Computed values

optB86b-vdW gives a neutral K vacancy in K2CaC2O6 [C2/m] (33-atom cell) (remark: doubtful: the moment doesn't fit the electron count, so bands are partly filled on this k-mesh) a net μ_spin per cell of 0.777 Bohr magnetons and a maximum local spin moment of 0.059 Bohr magnetons. DFT (PBEsol) predicts that Ga on the C site in CSiO4 [I4_1md, tetragonal] (with 12.5% gallium) has a net μ_spin per cell of 1 Bohr magnetons and a maximum local spin moment of 0.344 Bohr magnetons. DFT (PBEsol) gives Sr on the K site in LuKS2 [R-3m, rhombohedral] (with 14.3% strontium) (remark: doubtful) a net μ_spin per cell of 0.131 Bohr magnetons and a maximum local spin moment of 0.015 Bohr magnetons. PBEsol+D3(BJ) predicts that In on the Mg site (next to 3 S and 1 Se) in ordered MgS0.5Se0.5 [R3m, rhombohedral] (sublattice concentration 1/14) has a net μ_spin per cell of 0.926 Bohr magnetons and a maximum local spin moment of 0.294 Bohr magnetons. r2SCAN meta-GGA gives a neutral Al vacancy in Mg3Al2N4 [C2/c] (36-atom cell) a net μ_spin per cell of 3 Bohr magnetons and a maximum local spin moment of 0.335 Bohr magnetons. AM05 gives a neutral Sn vacancy (site 3 of 4) in Sn2GeSi5 [Cm] (48-atom cell) (remark: doubtful) a net μ_spin per cell of 0.253 Bohr magnetons and a maximum local spin moment of 0.050 Bohr magnetons. mBJ predicts that Cu on the Mg site in diopside (MgCaSi2O6) (sublattice concentration 1/4) has a net μ_spin per cell of 1 Bohr magnetons and a maximum local spin moment of 0.848 Bohr magnetons. DFT (PBE) gives a neutral Li vacancy (4-fold site) in LiH2N [C2] (32-atom cell) a net μ_spin per cell of 0.999 Bohr magnetons and a maximum local spin moment of 0.157 Bohr magnetons. rVV10 predicts that neutral O at an interstitial site in Ag2ReCl6 [R-3, rhombohedral] (cell size N_atoms = 36) (remark: not the ground state) has a net μ_spin per cell of 9.976 Bohr magnetons and a maximum local spin moment of 1.688 Bohr magnetons. DFT (PBEsol) predicts that a neutral Sn monovacancy (site 2 of 2) in ordered Mg0.5Cd0.5SnO3 [R3, rhombohedral] (cell size N_atoms = 40) has a net μ_spin per cell of 4 Bohr magnetons and a maximum local spin moment of 0.442 Bohr magnetons. r2SCAN meta-GGA predicts that a neutral Ga monovacancy in GaScCu2O4 [P-3m1, trigonal] (cell size N_atoms = 32) has a net μ_spin per cell of 3 Bohr magnetons and a maximum local spin moment of 0.234 Bohr magnetons. r²SCAN+rVV10 gives a neutral Si monovacancy (site 3 of 5) in SnSi5C6 [P3m1, trigonal] (cell size N_atoms = 48) (remark: doubtful) a net μ_spin per cell of 0.248 Bohr magnetons and a maximum local spin moment of 0.325 Bohr magnetons. DFT-LDA gives Ga on the Cd site in alpha-CdSO4 (sublattice concentration 1/4) (remark: doubtful) a net μ_spin per cell of 0.259 Bohr magnetons and a maximum local spin moment of 0.180 Bohr magnetons. DFT (PBEsol) gives a neutral Cl interstitial in Cs2ClBr [P4/mmm] (under +1.2% of biaxial strain in the (001) plane, 32-atom cell) a net μ_spin per cell of 1 Bohr magnetons and a maximum local spin moment of 0.352 Bohr magnetons. PBE+D3(BJ) predicts that a neutral P monovacancy in zinc-blende AlP [F-43m, cubic] (cell size N_atoms = 32) has a net μ_spin per cell of 0.999 Bohr magnetons and a maximum local spin moment of 0.035 Bohr magnetons. r2SCAN meta-GGA gives a neutral Ca-on-Li antisite in CaLi2SiO4 [I-42m, tetragonal] (cell size N_atoms = 32) a net μ_spin per cell of 1 Bohr magnetons and a maximum local spin moment of 0.219 Bohr magnetons.